{"formula": "BaPt₂Zn₄", "case": "(100)-oriented film, approximately 8 Å thick, indexed in the ordered unit cell, with Cd on the outermost Zn sites", "xc": "HSE06", "work function [eV]": 3.7}
{"formula": "Ag₄CuZn₅", "sg": "P4/mmm, tetragonal", "case": "(110) facet, film 6.3 angstroms in thickness", "xc": "HISS", "work function [eV]": 4.5}
{"formula": "Ta₆Ni₇", "sg": "R3̄m, rhombohedral", "case": "(101̄1) facet, film 8.2 angstroms in thickness", "xc": "HSE06", "work function [eV]": 4.3}
{"formula": "YPt₃P", "sg": "I4mm, tetragonal", "case": "(100) facet, film 5.9 angstroms in thickness", "xc": "r2SCAN", "work function [eV]": 4.2}
{"formula": "TiV₂Mo", "case": "(110)-oriented film, roughly 9 Å in thickness, outermost Ti sites occupied by Hf", "xc": "HSE06", "work function [eV]": 4.5}
{"formula": "Rh₅In₆", "sg": "Immm, orthorhombic", "case": "(001) facet, film 6.8 angstroms in thickness", "xc": "HSEsol", "work function [eV]": 4.6}
{"formula": "MgRuCoSi", "sg": "F4̄3m, cubic", "case": "(110) facet, film 10.3 angstroms in thickness", "xc": "BEEF-vdW", "work function [eV]": 4.4}
{"formula": "W₂Mo", "sg": "I4/mmm, tetragonal", "case": "(100) facet, film 11.0 angstroms in thickness", "xc": "PBEsol", "work function [eV]": 4.2}
{"formula": "Ti₂Rh", "sg": "I4/mmm, tetragonal", "case": "(001) facet, film 14.5 angstroms in thickness", "xc": "HSE06", "work function [eV]": 4.4}
{"formula": "Ir3Cu2", "sg": "R-3m", "case": "(0001) surface, 10.7 Å film", "xc": "optB88-vdW", "work function [eV]": 6.1}
{"formula": "WPtAu", "sg": "P4/nmm, tetragonal", "case": "(100) facet, film 5.5 angstroms in thickness", "xc": "PBEsol", "work function [eV]": 5.1}
{"formula": "In2Te", "sg": "C2/m", "case": "(100) surface, 12.9 Å film", "xc": "r2SCAN", "remark": "doubtful", "work function [eV]": 4.5}
{"formula": "Ta₂Se", "sg": "P4/nmm, tetragonal", "case": "ultrathin sheet, 3 monolayers", "xc": "r2SCAN+D3(BJ)+SOC", "work function [eV]": 3.7}
{"formula": "Mg5Cu4Zn", "sg": "P4/mmm", "case": "(110) surface, 8.8 Å film", "xc": "WC", "work function [eV]": 3.4}
{"formula": "Ce₂In", "case": "(112̄0)-oriented film, roughly 8 Å in thickness, outermost Ce sites occupied by La", "xc": "PBEsol", "work function [eV]": 3.2}
{"formula": "RuCuAl₄", "sg": "P4/nbm, tetragonal", "case": "(100) facet, film 11.9 angstroms in thickness", "xc": "v2-sregTM", "work function [eV]": 4.3}
{"formula": "Nb₄VC₅", "sg": "C2/m, monoclinic", "case": "(110) facet, film 5.9 angstroms in thickness", "xc": "r2SCAN+SOC", "work function [eV]": 3.7}
{"formula": "thorium monoantimonide (ThSb)", "case": "(110)-oriented film, roughly 11 Å in thickness, outermost Th sites occupied by Ce", "xc": "r2SCAN", "remark": "doubtful", "work function [eV]": 3.6}
{"formula": "TaW₆", "sg": "I4/mmm, tetragonal", "case": "(100) facet, film 4.8 angstroms in thickness", "xc": "r2SCAN", "work function [eV]": 4.1}
{"formula": "La₃Pt₂Cu₄", "case": "(001)-oriented film, ~8 Å thick ({10-11} of the parent hexagonal lattice), outermost Cu replaced by Au", "xc": "HSE06", "work function [eV]": 3.3}
{"formula": "HgP₂", "sg": "Cm, monoclinic", "case": "(112̄0) facet, film 8.3 angstroms in thickness", "xc": "MS-PBEl", "remark": "doubtful", "work function [eV]": 4.6}
{"formula": "Hf2VSnSe8", "sg": "P2/m", "case": "sheet, 2 layers", "xc": "rVV10", "remark": "not the ground state", "work function [eV]": 5.8}
{"formula": "Ag4SiSe4", "sg": "Cm", "case": "(010) surface, 13.2 Å film", "xc": "vdW-DF-cx", "work function [eV]": 5.5}
{"formula": "RhAsP", "sg": "P21/c", "case": "(001) surface, 11.0 Å film", "xc": "PBEsol", "work function [eV]": 4.9}